DFT results

compound, space group, system, functional, remark, isotropic hyperfine interaction with the ²⁹Si nucleus [MHz], anisotropic ²⁹Si hyperfine constant b (A∥ = a + 2b) [MHz]
4H-SiC, P6₃mc, "Tc dopant on a Si site (Tc_Si), 4H polytype, charge 0, spin 1/2, on the quasi-cubic site of Si, about C1 symmetry, nucleus: Si with 4 C at 1.88 to 1.90 Å, 3.04 Å from the atom with the most spin", PBEsol on HSE06 geometries, the isotropic part lacks core polarization, -26.6, -2.20